1. Ru_i in amorphous Al₂SiO₅, charge +1, mean over cells: PBEsol on r²SCAN geometries (remark: not checked against measurements; a learned potential made the glass; an electronic state is unsure) energy barrier to migrate 10 Å from the most stable site 1.61 eV
2. Cd_i in amorphous Al₂O₃, charge +2, mean over cells: r²SCAN+rVV10 on r²SCAN geometries (remark: not checked against measurements; a learned potential made the glass; a lower path may be missing) energy barrier to migrate 10 Å from the most stable site 3.45 eV
3. interstitial Cu atom in amorphous hydrogenated silicon nitride, a-SiN:H, containing 20 at.% H, charge 0, mean over cells: r2SCAN meta-GGA (remark: not checked against measurements; the glass is a bond-switching model; charge or spin leaves the guest in some cells; the guest binds to a flaw of the glass in some cells) energy barrier to migrate 10 Å from the most stable site 1.57 eV
4. Al_i in amorphous LaAlO₃, charge +1, mean over cells: DD-PBE0 on r²SCAN geometries (remark: not checked against measurements; a learned potential made the glass; a saddle is unconfirmed) energy barrier to migrate 10 Å from the most stable site 3.36 eV